Simulation summary

cubic double perovskite NbAlSr<sub>2</sub>O<sub>6</sub> by r2SCAN => photon energy at which the absorption coefficient reaches 10 μm⁻¹ 4.218 eV, 589 nm reflectivity 14.07 %, real part of the complex refractive index at 589 nm 2.201, extinction coefficient κ (λ = 589 nm) 0.000, real part of the complex refractive index at 193 nm 1.522, extinction coefficient κ (λ = 193 nm) 0.516